BaCaMgSbP [Cmc2$_1$], point defect $\mathrm{La_{Ca}}$, in the growth that favours it most by r²SCAN+rVV10 with HSE06 band edges => E$_f$(q = +1, E$_F$ = E$_{VBM}$) -0.60 eV, E$_f$(q = 0, E$_F$ = E$_{VBM}$) 0.68 eV